Calculated properties

Formula  Space group  System  Method  Remark  Resistivity ρ at 300 K [μΩ-cm]
YAg$_2$  I4/mmm  -  r2SCAN  -  11.1
CaCo$_2$SiGe  I4mm  -  PBEsol  -  12.9
TaSiP  P4/nmm  on the lattice of TaSiAs  PBEsol  -  48.4
ZrZn3  P63/mmc  -  r2SCAN  -  33.0
PtNiSi$_2$  Pmc2$_1$  -  r2SCAN  -  16.4
TiRh$_4$Zn$_2$Ge  P4/mmm  -  PBEsol  -  12.5
Ta$_2$Zr$_2$VN$_5$  P$\bar{6}$m2  on the lattice of Ta2Nb2VN5  PBEsol  -  28.5
VMoN  P31m  on the lattice of TiMoN  r2SCAN  doubtful  97.9
TiIrGe  F-43m  -  PBEsol  doubtful  102.0
Mg3AgAl3Ge2  P-62m  -  PBEsol  -  19.2
Mg$_2$GaSi  Amm2  -  r2SCAN  -  9.4
Sc$_3$CoAl$_3$Si$_2$  P$\bar{6}$2m  -  r2SCAN  -  30.5